{"compound": "SrGeTeO6(11-20) (P312) with a Si3Ge(210) (P-4m2) [diamond structure (310)] overlayer", "method": "r²SCAN+rVV10", "work of separation [J/m²]": 2.96, "shortest distance across [Å]": 1.62, "interface dipole [eV]": 0.28}
{"compound": "NbPd3 on Ge(001)", "method": "r²SCAN", "interface energy [J/m²]": 0.24}
{"compound": "BaO(100) (Fm-3m) with a Re(10-10) (P63/mmc) overlayer", "method": "r²SCAN+rVV10", "shortest distance across [Å]": 1.95, "interface dipole [eV]": 3.90}
{"compound": "Pnma NaMgF3(001) on P21/c Ba2TiO4(10-1)", "method": "r²SCAN+rVV10 with HSE06 band edges", "valence offset (film less substrate) [eV]": -3.59, "conduction offset (film less substrate) [eV]": 0.25}
{"compound": "Rh2Si contact on BeTe(110)", "method": "r²SCAN with HSE06 band edges", "remark": "this method failed a lab check: a barrier's change between two contacts on one III–V crystal; this method failed a lab check: a barrier's change between two nitrides or other such compounds on Si or Ge", "electron barrier [eV]": 1.92, "hole barrier [eV]": 0.49}
{"compound": "HfS2(0001) (P-3m1)/ZnS(10-10) (P63mc)", "method": "r²SCAN+rVV10 with HSE06 band edges", "valence offset (film less substrate) [eV]": -0.72, "conduction offset (film less substrate) [eV]": -2.31}
{"compound": "Ge2Sb2Te5(0001) (P-3m1) with a ZrMo2(111) (Fd-3m) overlayer", "method": "r²SCAN+rVV10", "shortest distance across [Å]": 2.73, "interface dipole [eV]": 0.15}
{"compound": "RbLaS2(10-14) (R-3m)/ScAlN2(100) (Pmc21) [wurtzite (11-20)]", "method": "r²SCAN+rVV10 with HSE06 band edges", "valence offset (film less substrate) [eV]": -0.83, "conduction offset (film less substrate) [eV]": -1.61}
{"compound": "LaSeF(10-12) (P63/mmc)/Bi2Al4O9(100) (Pbam)", "method": "r²SCAN+rVV10 with HSE06 band edges", "valence offset (film less substrate) [eV]": 1.42, "conduction offset (film less substrate) [eV]": 0.01}
{"compound": "YSc0.5Lu0.5O3/SrSnO3 on YSc0.5Lu0.5O3(001)", "method": "a dielectric-dependent hybrid with spin–orbit coupling", "remark": "this method failed a lab check: barrier for electrons", "electron barrier from the first layer into the second [eV]": -3.254}
{"compound": "Pd(001)/BeAl2O4(100) (olivine type)", "method": "r²SCAN+rVV10", "remark": "this method failed a lab check: a work of adhesion's change between two substrates", "work of separation [J/m²]": 1.75, "work of adhesion (at most twice the metal's surface energy) [J/m²]": 1.75, "contact angle [degrees]": 99}
{"compound": "GaBO3(10-14) (R-3c) with a Co2Si(001) (Pnma) overlayer", "method": "r²SCAN+rVV10", "remark": "this method failed a lab check: work of separation", "work of separation [J/m²]": 1.03}
{"compound": "FeP2(101) (Pnnm) with a SrRuO3(010) (Pnma) overlayer", "method": "r²SCAN+rVV10", "remark": "this method failed a lab check: work of separation", "work of separation [J/m²]": 2.86}
{"compound": "TiW(111) (Fd-3m) [bcc (111)]/YSF(0001) (P63/mmc)", "method": "r²SCAN+rVV10 with HSE06 band edges", "remark": "this method failed a lab check: a barrier's change between two metals on one substrate", "electron barrier [eV]": 0.75, "hole barrier [eV]": 2.78}
{"compound": "R-3m Bi4Se3(0001) on Fm-3m MgO(100)", "method": "r²SCAN+rVV10 with HSE06 band edges", "remark": "this method failed a lab check: a barrier's change between two metals on one substrate", "electron barrier [eV]": 4.33, "hole barrier [eV]": 2.36}
{"compound": "Pm-3m ScRh3(100) on I-42d MgSiAs2(001)", "method": "r²SCAN+rVV10 with HSE06 band edges", "remark": "this method failed a lab check: a barrier's change between two metals on one substrate", "electron barrier [eV]": 0.86, "hole barrier [eV]": 0.90}
{"compound": "GaTe/HgI2 van der Waals heterostructure", "method": "HSE06 with r²SCAN's spin-orbit shift", "calculated lower sheet's gap [eV]": 2.560, "calculated upper sheet's gap [eV]": 2.105}
{"compound": "MgF2(110) (P42/mnm)/Ag2MoO4(110) (Fd-3m)", "method": "r²SCAN+rVV10 with HSE06 band edges", "valence offset (film less substrate) [eV]": -4.04, "conduction offset (film less substrate) [eV]": 2.09}
{"compound": "SiO2(amorphous)/HfO2(largely crystalline) with a layer of 50% Rb–50% Tb mixed oxide", "method": "r²SCAN", "remark": "a learned potential made the glass", "threshold shift [V]": -1.155, "added thickness [Å]": 2.743, "energy per cation from its crystalline oxide [eV]": -1.024}
{"compound": "Fddd Ag2SeO4(001) on Pm-3m Na3OCl(100)", "method": "r²SCAN+rVV10", "work of separation [J/m²]": 1.18, "shortest distance across [Å]": 1.84, "interface dipole [eV]": 1.22}
{"compound": "B2Ti2O7 on an AlGaAs2 substrate", "method": "r²SCAN with hybrid band edges", "remark": "a learned potential made the glass; this method failed its lab check", "electron barrier [eV]": 0.359, "hole barrier [eV]": 4.077}
{"compound": "crystalline Ta3Ru on a HfO2 substrate, with 7 O/nm² at the interface", "method": "r²SCAN with HSE06 band edges", "remark": "a learned potential made the glass; doubtful", "hole barrier [eV]": 3.857}
{"compound": "BaMg2Bi2(0001) (P-3m1) with a Ba2ZrO4(001) (I4/mmm) overlayer", "method": "r²SCAN+rVV10", "work of separation [J/m²]": 1.10, "shortest distance across [Å]": 1.97, "interface dipole [eV]": -3.07}
{"compound": "Cmcm ZrGe2(010) on F-43m ZnSe(110)", "method": "r²SCAN+rVV10", "shortest distance across [Å]": 2.69, "interface dipole [eV]": -1.06}
{"compound": "Si in place of Ga or In at the interface of TiN(001) on In0.5Ga0.5As(001)", "system": "1.44×10¹⁴ per cm²", "method": "r²SCAN", "remark": "a nearly equal site gives another shift; the Fermi level reaches a band edge; an idealized interface; this method failed its lab check on Si and Ge", "shift of the electron barrier (doped less clean) [eV]": -0.01}
{"compound": "largely disordered Sc3Ti on an Al2O3 substrate, with 2 O/nm² at the interface", "method": "r²SCAN", "remark": "a learned potential made the glass", "work function of the parted electrode [eV]": 3.239, "unrelaxed work of separation [J/m²]": 4.495}
{"compound": "Ti2Pd contact on Si(100)", "method": "r²SCAN with HSE06 band edges", "remark": "this method failed its lab check", "electron barrier [eV]": 0.34, "hole barrier [eV]": 0.78}
{"compound": "amorphous SiO2/largely crystalline HfO2 with an oxide layer of 75% V and 25% Ti", "method": "r²SCAN with HSE06's opening", "remark": "a learned potential made the glass", "calculated slab gap [eV]": 3.163}
{"compound": "PbTiO3/K0.5Ag0.5Ta0.5Nb0.5O3 (substrate: SrTiO3(001))", "method": "a dielectric-dependent hybrid with spin–orbit coupling", "hole barrier from the first layer into the second [eV]": 0.719, "calculated first layer's gap [eV]": 2.410, "calculated second layer's gap [eV]": 2.999}
{"compound": "I-4 Ni3P(100) on Pnnm RuAs2(101)", "method": "r²SCAN+rVV10", "shortest distance across [Å]": 2.17, "interface dipole [eV]": 0.22}
{"compound": "RhTe on β-Ga2O3(100)", "method": "r²SCAN", "interface energy [J/m²]": 0.73}
{"compound": "crystalline Mo3VN4 on amorphous ZrO2 with 2 O/nm² between them", "method": "r²SCAN", "remark": "a learned potential made the glass", "work function of the parted electrode [eV]": 4.850, "unrelaxed work of separation [J/m²]": 3.251}